DFT results

Compound; Space group; System; Theory; Remark; Electron affinity [eV]; experimental value
Al2 C1 S1 (11-20); R3m, no. 160; d_slab = 6.8 Å; DFT-PBEsol; -; 4.11; -
B1 Ga1 N1 Sb1 (11-20); P3m1, no. 156; d_slab = 3.4 Å; DFT-PBE; -; 3.04; -
Al1 B2 N2 P1 (100); Imm2, no. 44; d_slab = 8.0 Å; DFT-r2SCAN; -; 4.22; -
cesium hexafluorostannate (Cs2SnF6); P-3m1, no. 164; (11-20) slab, d_slab = 12.6 Å; DFT-PBEsol; -; 2.75; -
Sn2PtS3Se3; Cm; sheet, 1 layer; DFT (LDA); doubtful; 4.90; -
Ag2 Na1 S4 Sb1 (100); I-42m, no. 121; d_slab = 12.1 Å; HSE06@PBE; -; 4.14; -
ordered In0.5Ga0.5S; R3m, no. 160; nanosheet, 2-layer slab; PBE+D3(BJ); doubtful; 4.91; -
ordered In0.5Ga0.5Se; R3m, no. 160; nanosheet, layer count 1; BLYP+D3(BJ); doubtful; 4.27; -
Br2 Nb1 S1 Se1; C2/m, no. 12; nanosheet, layer count 1; revPBE; -; 4.11; -
rocksalt barium selenide (001); Fm-3m, no. 225; d_slab = 9.9 Å; PBE+rVV10L; -; 2.40; BaSe (cubic, Fm-3m): electron affinity = 0.95 eV (298 K)
Li2AgBr3; C2/m; (010) surface, 6.0 Å film; PBE0@PBE; -; 2.64; -
ordered Si0.5Ge0.5O2 (110); I41md, no. 109; d_slab = 6.5 Å; DFT-PBE; -; 5.69; -
ordered GaTe0.5Se0.5; R3m, no. 160; nanosheet, 2-layer slab; PBE+D3(BJ); doubtful; 4.55; -
Ga3 Se1 Te2; Cm, no. 8; nanosheet, 2-layer slab; PBE+D3(BJ); doubtful; 3.59; -
AuInSe2; R3m; (11-20) surface, 4.3 Å film; DFT-PBE; -; 3.60; -
ordered Ge0.75Si0.25 (11-20); R3m, no. 160; hydrogen-terminated film, 4.0 Å thick; DFT-r2SCAN; -; 2.71; -
Sb2S3; -; sheet; PBE0@PBE; -; 4.72; -
2H-gallium phosphide (11-20); -; d_slab = 15.3 Å; RPBE+D3; -; 3.74; GaP (F-43m): electron affinity = 4 eV (300 K)
B1 rubidium fluoride (001); -; d_slab = 14.0 Å; HSE06@PBE; -; 0.65; -
ordered W0.5Mo0.5Se2; Pmma, no. 51; nanosheet, 3-layer slab; DFT-PBE; -; 3.96; -
SnGe3S2Se2; Pm; sheet, 1 layer; DFT (LDA); doubtful; 3.79; -
MgSiO3; C2/m; (100) surface, 5.2 Å film; WC; -; 3.55; -
Ca1 Mg2 Sb2 (10-11); P-3m1, no. 164; d_slab = 10.6 Å; DFT-HSE06; -; 3.66; -
Sr2CuO3; Immm; (010) surface, 7.8 Å film; DFT-PBE; -; 2.84; -